First-principles data

At the PBEsol level, the (100) surface of ZnAlNO in Pca21 (11.0 Å film) shows an EA of 3.89 eV.

At the r2SCAN level, the (100) surface of Hg$_5$S$_2$Se$_2$Te in I$\bar{4}$m2 (4.3-Å-thick slab) shows an EA of 4.28 eV.

At the PBEsol level, the (110) surface of Sr2MgBi2 in Cmc21 (18.8 Å film) shows an EA of 2.59 eV.

At the PBEsol level, the (010) surface of SnZn$_2$SiN$_4$ in Pmn2$_1$ (11.2-Å-thick slab) shows an EA of 4.18 eV.

According to r2SCAN+rVV10, the (001) surface of magnesium metavanadate in C2/c (5.4-Å-thick slab) has an EA of 4.63 eV.

According to MS1, the (100) surface of Al$_2$PAs in Pmn2$_1$ (5.9-Å-thick slab) has an EA of 4.30 eV.

According to rVV10, a 2D slab of InAt$_3$ in C2/m (2-layer-thick film) has an EA of 5.02 eV.

According to HSE12, a 2D slab of diindium pentatelluride(II) (layer count 1) has an EA of 3.76 eV.